Calculated properties

monoclinic Sr$_2$Ir$_2$Ge (space group C2/c) by r2SCAN => L* 73, CIELAB a* -2, b* 1, C* (CIELAB color) 2
gamma-Nb4N3 (space group I4/mmm) by r2SCAN => L* 83, CIELAB a* -1, b* 3, C* (CIELAB color) 4
rhombohedral CaAgAl$_2$ (space group R$\bar{3}$m) by r2SCAN => L* 82, CIELAB a* 1, b* 3, C* (CIELAB color) 3
monoclinic Rh$_5$Ir$_2$Pt$_5$ (space group C2/m) by r2SCAN => L* 91, CIELAB a* 0.00, b* 3, C* (CIELAB color) 3
orthorhombic LaAuIn (space group Pnma) by r2SCAN => L* 79, CIELAB a* -2, b* 10, C* (CIELAB color) 11
cubic Sr$_4$As (space group Pm$\bar{3}$m) by r2SCAN+rVV10 => L* 66, CIELAB a* -5, b* -4, C* (CIELAB color) 7
trigonal Ba$_3$Pd$_4$Bi$_2$Sb$_2$ (space group P$\bar{3}$m1) by r2SCAN+rVV10 => L* 72, CIELAB a* 0.00, b* 7, C* (CIELAB color) 7
orthorhombic Nb$_2$VRu$_5$ (space group Pbam) by r2SCAN => L* 82, CIELAB a* -1, b* -2, C* (CIELAB color) 2